First-principles data

| compound | symmetry | system | functional | remark | result |
|---|---|---|---|---|---|
| Co2Ge3O8 | C2/m | - | r2SCAN+rVV10 | - | hole conductivity effective mass (directional harmonic mean) 3.471 m_0; largest single-site spin moment (m_max) 2.599 μB |
| Ca4SbTe2Br | Cccm | - | DFT-PBEsol | - | hole conductivity effective mass (directional harmonic mean) 0.279 m_0; median photon energy of the optical transitions 4.012 eV |
| Mg₂Cd₂SeTe₃ | Pm | - | LAK | - | hole conductivity effective mass (directional harmonic mean) 0.448 m_0 |
| Cs4HF2Br | Pmmm | - | rMS-RPBEl | doubtful | hole conductivity effective mass (directional harmonic mean) 1.627 m_0 |
| CsRbLi₂Cd₂Te₄ | C222 | - | DFT-r2SCAN | - | hole conductivity effective mass (directional harmonic mean) 0.591 m_0; G_VRH 11.25 GPa; VRH Young's modulus 28.36 GPa; CsLiCdTe₂–RbLiCdTe₂ mixing energy (I-4m2 endmembers as reference) 1.656 meV per atom; Poisson's ratio (Hill) 0.261; polycrystalline P-wave velocity 2.697 km s⁻¹ |
| YHI₂ | R3m | - | HSE06+D3(BJ) | - | hole conductivity effective mass (directional harmonic mean) 1.189 m_0; G_VRH 21.41 GPa; VRH Young's modulus 52.48 GPa; Poisson's ratio (Hill) 0.226 |
| Cu₂SiSe₃ | Cmc2₁ | - | r2SCAN+D4 | - | hole conductivity effective mass (directional harmonic mean) 0.688 m_0 |
| Rb2TlFeO4 | I-4 | - | DFT-r2SCAN | not the ground state | hole conductivity effective mass (directional harmonic mean) 0.726 m_0; G_VRH 11.69 GPa; VRH Young's modulus 32.50 GPa; C11 108.4 GPa; C12 38.20 GPa; C13 40.77 GPa |
| InMnI₃ | C2/m | - | DFT-r2SCAN | not the ground state | hole conductivity effective mass (directional harmonic mean) 0.559 m_0; largest single-site spin moment (m_max) 4.390 μB |
| InRhBr6 | C2 | sheet, 2 layers | rev-vdW-DF2 | doubtful | hole conductivity effective mass (directional harmonic mean) 2.769 m_0 |
| Sn₂GeSiO₈ | Imm2 | - | MS-PBEl | - | hole conductivity effective mass (directional harmonic mean) 1.390 m_0 |
| lutetium pyrogermanate (Lu₂Ge₂O₇) | C2/m | - | DFT-PBEsol | doubtful | hole conductivity effective mass (directional harmonic mean) 2.652 m_0 |
| BeCd₃SeTe₃ | Cm | - | DFT-PBEsol | - | hole conductivity effective mass (directional harmonic mean) 0.241 m_0; G_VRH 16.74 GPa; VRH Young's modulus 44.77 GPa; highest zone-center phonon frequency of the computed cell 427.1 cm-1; Poisson's ratio (Hill) 0.337; polycrystalline P-wave velocity 3.449 km s⁻¹ |
| Cd₄HgS₄Se | R3m | - | DFT-PBEsol | - | hole conductivity effective mass (directional harmonic mean) 0.166 m_0 |
| InSbS | Cm | - | TASK | - | hole conductivity effective mass (directional harmonic mean) 0.574 m_0 |
| bismite (bismuth oxide) | - | - | DFT-PBEsol | - | hole conductivity effective mass (directional harmonic mean) 1.208 m_0 |
| TiSiC₂ | P3m1 | - | DFT (LDA) | - | hole conductivity effective mass (directional harmonic mean) 0.363 m_0 |
| NaLiO₂ | P6₃/mmc | - | DFT-r2SCAN | - | hole conductivity effective mass (directional harmonic mean) 1.591 m_0 |
| AlGaSiO₅ | Cmc2₁ | - | BEEF-vdW | - | hole conductivity effective mass (directional harmonic mean) 2.030 m_0 |
| ThPbBr₆ | P-31c | - | MS1 | - | hole conductivity effective mass (directional harmonic mean) 0.673 m_0 |
| RbSnInCl₆ | P312 | - | DFT-PBEsol | doubtful | hole conductivity effective mass (directional harmonic mean) 6.649 m_0 |
| Ga₃Al₂P₄Sb | Imm2 | - | DFT-r2SCAN | doubtful | hole conductivity effective mass (directional harmonic mean) 0.384 m_0 |
| NaTaBr₆ | C2/m | freestanding sheet, N = 2 layers | vdW-DF-cx | - | hole conductivity effective mass (directional harmonic mean) 2.351 m_0 |
| MgCdSn₂O₆ | R3 | - | PBEsol+D3 | - | hole conductivity effective mass (directional harmonic mean) 2.147 m_0 |
| BiSb₃Se₄Te₂ | Cm | - | rVV10 | doubtful: the gap is so narrow that the bands may be inverted | hole conductivity effective mass (directional harmonic mean) 0.167 m_0 |
| K₃ScH₄F₂ | P-1 | - | DFT-HSE06 | doubtful | hole conductivity effective mass (directional harmonic mean) 1.884 m_0 |
| SrYAuSe₃ | P2₁/m | - | DFT (LDA) | - | hole conductivity effective mass (directional harmonic mean) 0.311 m_0 |
| Hf₂TiS₅Se | Cm | - | r2SCAN+D3(BJ) | - | hole conductivity effective mass (directional harmonic mean) 0.407 m_0 |
| PbAt₂ | R-3m | freestanding sheet, N = 2 layers | DFT-PBEsol | - | hole conductivity effective mass (directional harmonic mean) 1.016 m_0 |
| AgMn2AsTe4 | I-42m | - | DFT-r2SCAN | not the ground state | hole conductivity effective mass (directional harmonic mean) 0.822 m_0; largest single-site spin moment (m_max) 4.384 μB |
| Rb₂CaZn₂S₄ | C2/m | - | TASK | doubtful | hole conductivity effective mass (directional harmonic mean) 1.163 m_0 |
| Cd₂Zn₂Hg₂S₃Se₃ | Cm | - | WC | doubtful: the gap is so narrow that the bands may be inverted | hole conductivity effective mass (directional harmonic mean) 0.081 m_0 |